DFT results

crystal, space group, system, theory, remark, result
monoclinic ZrHfO4, Pc, "fluorine at the oxygen position, ferroelectric orthorhombic phase with alternating (001) planes of Hf and Zr, q = -1, at the O site neighboring 2 Zr at 2.03–2.16 Å and 1 Hf at 2.13 Å", r²SCAN, "such values missed their lab check, which had only other elements", initial-state ΔBE(Hf 4f) vs. defect-free crystal (single atom at r = 5.2 Å from defect center) -0.36 eV; initial-state ΔBE(Zr 3d) vs. defect-free crystal (single atom at r = 5.3 Å from defect center) -0.40 eV
zircon-type HfSiO4, -, "silicon vacancy, charge state -4", r²SCAN, "such values missed their lab check, which had only other elements; the frozen core may make Hf's shifts 10 to 20% too large", "initial-state Hf 4f BE shift vs. the perfect crystal (avg. of 2 atoms, 2.8 Å from defect center) -1.65 eV; initial-state Hf 4f BE shift vs. the perfect crystal (avg. of 2 atoms, 3.8 Å from defect center) -1.53 eV"
m-HfO2, -, "iridium at the hafnium position, charge state -3", r²SCAN, "such values missed their lab check, which had only other elements; the frozen core may make Hf's shifts 10 to 20% too large", "initial-state ΔBE(Hf 4f) vs. defect-free crystal (single atom at r = 2.7 Å from defect center) -0.80 eV; initial-state ΔBE(Hf 4f) vs. defect-free crystal (single atom at r = 2.9 Å from defect center) -0.67 eV; initial-state ΔBE(Hf 4f) vs. defect-free crystal (single atom at r = 3.5 Å from defect center) -0.55 eV; initial-state Hf 4f BE shift vs. the perfect crystal (avg. of 2 atoms, 3.6 Å from defect center) -0.75 eV; initial-state ΔBE(Hf 4f) vs. defect-free crystal (single atom at r = 4.2 Å from defect center) -0.85 eV"